compound	space group	system	functional	remark	result
amorphous In-Ga-Zn oxide (In:Ga:Zn = 1:4:1)	-	H atom (neighbours Ga at 1.67 Å (which has 3 O), Ga at 2.16 Å (3 O); nearest O at 2.35 and 2.43 Å) at an O vacancy with one H 2.2 Å away (charge 0; as H on metal; the missing O was bonded to 3 Ga; the metals nearest to the vacant site are Ga at 1.6 Å, Ga at 1.7 Å, Ga at 2.4 Å, Ga at 3.7 Å and Ga at 3.7 Å)	HSE06 on r2SCAN geometries	not checked against measurements; a learned potential made the glass; this form is never the stable one in HSE06	¹H isotropic hyperfine coupling constant 592 MHz; principal value of A(¹H) with the smallest magnitude 587 MHz; A_mid(¹H) (hyperfine principal value of intermediate magnitude) 590 MHz; largest-magnitude principal value of the ¹H hyperfine tensor 599 MHz
the reaction HCOOH* → COOH* + H* on Ru(0001) precovered with 2.0 CH2CHCHCH2 per nm²	-	1.02 nm² cell	r2SCAN+rVV10//rev-vdW-DF2	the same calculation in rev-vdW-DF2 missed its lab check on clean surfaces' barriers	barrier height from the adsorbed reactant to the transition state 0.10 eV; reverse activation barrier from the separately adsorbed products 1.08 eV; transition-state energy relative to that on the clean surface, both referenced to the gas phase 0.09 eV
cubic Al₂Au	Fm-3m, #225	Mg incorporated on the Au sublattice, element-rich limits at μ_i = μ_i(pure element) or where a vacancy formation energy reaches zero, other compounds neglected	r2SCAN	not checked against measurements	solution energy of Mg under Au-rich conditions, relative to bulk Mg 3.16 eV; solution energy of Mg under Al-rich conditions, relative to bulk Mg 1.70 eV
gas-phase ion-pair formation e⁻ + PGMEA → CH3OCH2CHCH3⁺ (rearranged) + OAc⁻ + e⁻	-	parent molecule: 1-methoxy-2-propyl acetate	CCSD(T)//ωB97X-D3(BJ)	not checked against measurements	thermochemical onset at 0 K 6.62 eV